First-principles data

crystal  symmetry  system  functional  remark  ΔE_sub [eV]
Ga2AlAs3  P3m1  Se on the As site (next to 3 Al and 1 Ga), 1 in 12  PBEsol  doubtful  0.19